## IrNi3GeSi3 [Pm]
r²SCAN results
density of states N(E) averaged over approximately E_F ± 0.2 eV: 0.256 states/eV per atom

## cubic perovskite MoO3Pb, under 6 GPa
PBEsol results
density of states N(E) averaged over approximately E_F ± 0.2 eV: 0.385 states/eV per atom

## B2 TiRu [Pm-3m], +3% uniaxial strain along [001]
r²SCAN results
density of states N(E) averaged over approximately E_F ± 0.2 eV: 0.237 states/eV per atom
mean Fermi speed: 6.473 10⁵ m/s
uniaxial stress σ (positive in tension): 10.55 GPa

## tetragonal K2NbS6Ta [P4/mmm, tetragonal]
PBEsol results
density of states N(E) averaged over approximately E_F ± 0.2 eV: 0.349 states/eV per atom